[rev-vdW-DF2] MgPb2O3 (space group P4mm): calculated minimum direct band gap = 1.935 eV
[PBE0@PBE] MgCdZn2Te4 (space group Cm), +2.25% biaxial strain in the (001) plane, other dimensions held: calculated minimum direct band gap = 2.363 eV